Compound, System, Functional, Remark, "Reactive chemisorption energy, gas-phase reference (negative = exothermic) [eV]"
"AlMe2(OiPr) adsorbed on Si0.5Ge0.5(100)-(2×1), with one H on each dimer atom", "coverage 0.82 per nm², reacted: its O on 1 Si, its Al on 1 Ge, inserted into a surface bond, and in the surface 1 Ge-Si bond opened", r2SCAN+rVV10, "not checked against measurements; one random arrangement of the alloy; counts from the monomer, though the vapour can be largely dimers; other products may be lower", -1.21
"Cl2 adsorbed on Si(111), with one H on each top Si atom", "coverage 0.87 per nm², reacted: split into 2 × Cl (on Si), 1 Cl-Cl bond opened", r2SCAN+rVV10, not checked against measurements; other products may be lower, -2.56
SF6 on clean GaN(10-10), "coverage 1.01 per nm², reacted: split into SF3 (on N), F (on N) and 2 × F (on Ga), 3 S-F bonds opened", ωB97M-V//r2SCAN+rVV10, not checked against measurements; other products may be lower, -2.65
"PCl3 adsorbed on bare CoSi2(111), ending in a Si-Co-Si trilayer", "coverage 0.91 per nm², reacted: split into P (on Co and Si), 2 × Cl (on Si) and Cl (on Co and Si), 3 P-Cl bonds opened", rev-vdW-DF2, not checked against measurements; other products may be lower, -3.29